Calculated properties

When CuTcSc2 [P4/mmm, tetragonal] is calculated with r²SCAN, the mean atomic volume is 17 Å³ per atom.

When BiInO2 [Cmcm] is calculated with r2SCAN+rVV10, the mean atomic volume is 17 Å³ per atom.

We ran r2SCAN+rVV10 on Ti2CoBiSr2O9 [P3c1, trigonal] and found that its mean atomic volume is 11 Å³ per atom.

We ran r²SCAN on HgSr4Si [Pmc2_1, orthorhombic] and found that its mean atomic volume is 36 Å³ per atom.

When Ni2Sr3Ge2H3F [Imm2, orthorhombic] is calculated with r²SCAN, the mean atomic volume is 17 Å³ per atom.

We ran r²SCAN on Ba2C7N2 [P-3m1, trigonal] and found that its mean atomic volume is 15 Å³ per atom.

We ran r2SCAN+rVV10 on WSeS [P-6m2] and found that its mean atomic volume is 19 Å³ per atom.

When V3HfInCs2O12 [P2_13, cubic] is calculated with r2SCAN+U, the mean atomic volume is 17 Å³ per atom.

When ScBiSr2O6 [P2_1/c, monoclinic] is calculated with r²SCAN, the mean atomic volume is 14 Å³ per atom.

When BeOsGe [P4/nmm, tetragonal] is calculated with r²SCAN, the mean atomic volume is 13 Å³ per atom.

We ran r²SCAN on Be2GeO4 [Pc, monoclinic] and found that its mean atomic volume is 9 Å³ per atom.

When GeSiBr [P6_3/mmc, hexagonal] is calculated with rev-vdW-DF2, the mean atomic volume is 26 Å³ per atom.